formula & case & functional & remark & result \\
\hline
adsorbate-free Cu (111) facet & Cl atom (in ClZn; bonded to Zn) of reacted ZnCl2 (split into ClZn (on Cu) and Cl (on Cu)), surface coverage 1.14 nm⁻² & r2SCAN on r2SCAN+rVV10 geometries & other products may be lower; a charge-transfer final state, so the main line may lie higher & Bader charge of Cl with the core hole (hole charge included) 0.05 e; Bader electrons gained by the adsorbate upon core-hole creation (overestimates the charge transfer) 0.66 \\
amorphous SiO$_{2}$ surface with OH at an areal density of 4.1 nm⁻² & Cl atom (bonded to Hf; accepting an H bond from O; one of 4 alike) of intact adsorbed HfCl4, surface coverage 0.69 nm⁻² & r2SCAN on r2SCAN+rVV10 geometries & one small patch, and a learned potential made the glass; the surface is metastable, as it has a lower form & ground-state Bader charge of Cl -0.66 e; Bader charge of Cl with the core hole (hole charge included) 0.06 e; Bader electrons gained by the adsorbate upon core-hole creation (overestimates the charge transfer) 0.11; CLS_max − CLS_min for Cl 2p3/2 over like atoms (initial state) 0.15 eV \\
Si(100)-(2×1), with one Cl on each dimer atom & Cl atom (bonded to Si of the surface; Cl-surface Si 2.07 Å) of reacted Cl2 (split into 2 × Cl (on Si)), coverage 0.85 per nm² & r2SCAN on r2SCAN+rVV10 geometries & other products may be lower & ground-state Bader charge of Cl -0.73 e; Bader charge of Cl with the core hole (hole charge included) -0.05 e; Bader electrons gained by the adsorbate upon core-hole creation (overestimates the charge transfer) 0.30 \\
bare RuAl(110) & Cl atom (bonded to Ru of the surface) of intact adsorbed SnCl4, coverage 1.00 per nm² & r2SCAN on r2SCAN+rVV10 geometries & partly dissociated, with a bond stretched by over 18%; at best metastable, as a reacted form is lower & ground-state Bader charge of Cl -0.56 e; Bader charge of Cl with the core hole (hole charge included) -0.03 e; Bader electrons gained by the adsorbate upon core-hole creation (overestimates the charge transfer) 0.61 \\
Ru(0001), with a quarter layer of O in hcp hollows (2×2) & Cl atom (bonded to 3 Ru of the surface) of reacted SiHCl3 (split into Cl2Si (on O and Ru), H (on Ru) and Cl (on Ru)), coverage 0.99 per nm² & r2SCAN on r2SCAN+rVV10 geometries & other products may be lower & ground-state Bader charge of Cl -0.42 e; Bader charge of Cl with the core hole (hole charge included) 0.00 e; Bader electrons gained by the adsorbate upon core-hole creation (overestimates the charge transfer) 0.64 \\
adsorbate-free Rh (111) facet & Cl atom (in Cl2Si; bonded to Si; one of 2 alike) of reacted Si2Cl6 (split into 2 × Cl2Si (on Rh) and 2 × Cl (on Rh)), surface coverage 1.01 nm⁻² & r2SCAN on r2SCAN+rVV10 geometries & other products may be lower & ground-state Bader charge of Cl -0.73 e; Bader charge of Cl with the core hole (hole charge included) -0.05 e; Bader electrons gained by the adsorbate upon core-hole creation (overestimates the charge transfer) 0.99; CLS_max − CLS_min for Cl 2p3/2 over like atoms (initial state) 0.07 eV \\
clean β-Si$_{3}$N$_{4}$(0001) slab & Cl atom (bonded to Si, and to Si of the surface; Cl-Si 2.20 Å, Cl-surface Si 2.26 Å; one of 2 alike) of intact adsorbed SiCl4, surface coverage 0.67 nm⁻² & r2SCAN on r2SCAN+rVV10 geometries & the surface is metastable, as it has a lower form; at best metastable, as a reacted form is lower & ground-state Bader charge of Cl -0.74 e; Bader charge of Cl with the core hole (hole charge included) -0.06 e; Bader electrons gained by the adsorbate upon core-hole creation (overestimates the charge transfer) 0.26; CLS_max − CLS_min for Cl 2p3/2 over like atoms (initial state) 0.19 eV \\
Ir(111) surface with a 1/4 ML (2×2) oxygen overlayer in fcc hollow sites & Cl atom (in Cl3Si; bonded to Si; one of 2 alike) of reacted SiCl4 (split into Cl3Si (on Ir and O) and Cl (on Ir)), surface coverage 0.98 nm⁻² & r2SCAN on r2SCAN+rVV10 geometries & other products may be lower & ground-state Bader charge of Cl -0.73 e; Bader charge of Cl with the core hole (hole charge included) -0.01 e; Bader electrons gained by the adsorbate upon core-hole creation (overestimates the charge transfer) 0.41 \\